DFT results

HSE06 predicts that AgBO2 (I-42d) has a calculated minimum direct energy gap of 3.333 eV.

LAK predicts that Al3PAs2 (P63mc) (-1% uniaxial strain along [1-100]) has a calculated minimum direct energy gap of 2.694 eV.

evGW0@PBEsol gives C3In2N6 (C2/m) (+1.5% [100] uniaxial strain) a calculated minimum direct energy gap of 3.225 eV.

PBEsol+U predicts that BrCl2Cs2Cu2I (Amm2) has a calculated minimum direct energy gap of 2.443 eV.

M05-2X predicts that Cl4GaSeTa (C2) has a calculated minimum direct energy gap of 4.985 eV.

r²SCAN gives the copper indium gallium sulfide Cu2InGaS4 (I-4) (under uniaxial strain of +1.5% in the [110] direction, other dimensions fixed) a calculated minimum direct energy gap of 0.727 eV.

DD-r2SCANH gives Be2CdS2Se (Imm2) (-0.8% [100] uniaxial strain) a calculated minimum direct energy gap of 3.095 eV.

r2SCAN+D3(BJ)-ATM predicts that the scandium zinc aluminum oxide ScZn3AlO6 (R3m) has a calculated minimum direct energy gap of 2.625 eV.

LDA gives the magnesium scandium iridium silicide MgScIrSi (F-43m) a calculated minimum direct energy gap of 1.056 eV.

GLLB-SC gives the hafnium tin oxide HfSnO4 (I-4m2) (-0.8% biaxial strain parallel to (110)) a calculated minimum direct energy gap of 6.182 eV.

LDA gives the strontium cadmium oxide SrCdO2 (Pnma) (lattice fixed to that of SrZnO2) a calculated minimum direct energy gap of 0.943 eV.

GLLB-SC predicts that Na2TaBiO6 (R3) (-1.6% biaxial strain in the (0001) plane) has a calculated minimum direct energy gap of 3.481 eV.

r²SCAN predicts that BiLu2O8P (C2) has a calculated minimum direct energy gap of 2.005 eV.

HSE06 predicts that B3InN4 (P-43m) has a calculated minimum direct energy gap of 4.639 eV.

LDA predicts that LiSrRhF6 (P312) has a calculated minimum direct energy gap of 2.138 eV.

HSE06 predicts that Cu2MgSnS4 (I-42m) has a calculated minimum direct energy gap of 1.519 eV. When it is measured, the band gap is 1.6 eV.

DSH predicts that palmierite-type Ba3Nb2O8 (R-3m) (-2% biaxial strain parallel to (10-10)) has a calculated minimum direct energy gap of 7.735 eV.

LDA predicts that Ga3NP2 (I-4m2) (-1% [001] uniaxial strain) has a calculated minimum direct energy gap of 0.281 eV.

r2SCANh gives the tin silicide SnSi3 (Cm) a calculated minimum direct energy gap of 1.223 eV.

HSE06 gives the zinc tungsten nitride ZnWN2 (P63/mmc) (-2.25% biaxial (10-10) strain at constant perpendicular cell length) a calculated minimum direct energy gap of 2.526 eV.

r²SCAN gives Pb2SeTe2Zn (I-4m2) a calculated minimum direct energy gap of 1.081 eV.

LAK gives the indium scandium zinc oxide InScZnO4 (R3m) a calculated minimum direct energy gap of 2.495 eV.

HSE06 gives the rubidium lithium antimonide Rb2LiSb (F-43m) a calculated minimum direct energy gap of 1.454 eV.

B3LYP predicts that GeMg2N4Sn (I-4) has a calculated minimum direct energy gap of 3.277 eV, a G_VRH of 79.89 GPa, an aggregate Young's modulus Y (VRH) of 201.6 GPa, a C11 of 207.2 GPa, a C12 of 98.39 GPa and a C13 of 116.6 GPa.